DFT results

compound	symmetry	case	method	remark	result
LaAgSnTe₃	Cmcm	-	r2SCAN+rVV10 shifted to the HSE06 gap	-	calculated absorption onset energy minus bandgap 0.79 eV; threshold energy for direct absorption of 10 per micrometer 2.01 eV; linear absorption coefficient (direct transitions, 589 nm) 14 per μm; ideal PCE at 0.5 μm absorber thickness (direct transitions only) 13.5 %
CaAg	Pnma	-	r2SCAN	-	Drude plasma energy ħΩ_p 4.47 eV; root mean square (RMS) electron velocity on the Fermi surface 6.32 ×10⁵ m/s; product of resistivity and mean free path 16.5 ×10⁻¹⁶ Ω m²; smallest principal plasma frequency 3.80 eV; Drude plasma energy (maximum over directions) 4.95 eV; ρλ product along the best axis 13.4 ×10⁻¹⁶ Ω m²
Nb2Ru5GaB2	P4/mbm	99Ru Mössbauer spectrum	r2SCAN	-	average isomer shift relative to Ru metal -0.22 mm/s
Mn₃Sn	Pm3̄n	-	r2SCAN	-	reflectance at 450 nm 47 %; reflectance at 550 nm 53 %; reflectance at 633 nm 57 %; reflectance at 650 nm 58 %
InTiS₂	P3m1	-	r2SCAN+rVV10	-	spectral width of the hyperbolic regime 0.00 eV; interband ε2 averaged over 800–2500 nm 21
BaCo₂(PO₄)₂	P2₁/c	-	HSE06	-	max. abs. magnetic moment per Co atom (within atomic spheres) 2.56 μ_B
Ba2AuGaN	P21/m	-	r2SCAN+rVV10	metallic, and in good metals electrons carry most of the heat	K/μ 2.58; longitudinal elastic wave velocity (vl) 2.80 km/s; S-wave velocity VS 1.41 km/s; average sound velocity 1.58 km/s; Debye characteristic temperature 159 K; lower limit of lattice thermal conductivity 0.35 W/m·K
AgCdAlF6	P-31c	-	r2SCAN shifted to the HSE06 gap	-	threshold energy for direct absorption of 1 per micrometer 4.73 eV; calculated absorption onset energy minus bandgap 0.66 eV; threshold energy for direct absorption of 10 per micrometer 7.64 eV; linear absorption coefficient (direct transitions, 589 nm) 0.00 per μm; ideal PCE at 0.5 μm absorber thickness (direct transitions only) 0.0 %
Na₅Ho₄Si₄O₁₆F	I4̄	-	r2SCAN	-	atomic volume 11.8 A^3/atom
MnS₃O₉	Cc	-	r2SCAN+U	-	elastic tensor component C11 60.7 GPa; elastic tensor component C12 14.3 GPa; elastic tensor component C13 18.9 GPa; elastic tensor component C22 26.1 GPa; elastic tensor component C23 14.1 GPa; elastic tensor component C33 15.6 GPa
Hf5GaSn3	P63/mcm	-	r2SCAN	-	ε2^inter(3 eV) 15; ε2^inter(5 eV) 11
CaPt3O4	Pm-3n	-	r2SCAN	-	unscreened Drude plasma frequency ħω_p 1.73 eV; solar absorptance of an opaque sample 60 %; luminous transmittance of a 10 nm thick film 43 %; interband ε2 averaged over 800–2500 nm 16
Ni₆Sb₂P	P6̄2m	-	r2SCAN	-	calculated energy band gap 0.00 eV
CuAg₄Ga₄	I4/mmm	-	r2SCAN	-	main component Vzz of the EFG tensor at Cu -1.36 ×10²¹ V/m²; copper electric field gradient (EFG) asymmetry parameter 0.00; magnitude of the Cu quadrupole coupling constant 7.23 MHz; frequency of the uppermost Cu NQR line 3.61 MHz; main component Vzz of the EFG tensor at Ag -2.12 ×10²¹ V/m²; silver electric field gradient (EFG) asymmetry parameter 0.33
Sc2AgZn3	Pmm2	-	r2SCAN	-	main component Vzz of the EFG tensor at Ag 14.0 ×10²¹ V/m²; silver electric field gradient (EFG) asymmetry parameter 0.17
V₇Au	I4/mmm	-	r2SCAN	-	unscreened Drude plasma frequency ħω_p 3.95 eV; lowest bare plasma energy over all polarisations 3.86 eV; ħω of the lowest plasmon 14.71 eV; plasmonic quality factor −ε1/ε2 at 633 nm 0.22; solar absorptance of an opaque sample 35 %; luminous transmittance of a 10 nm thick film 20 %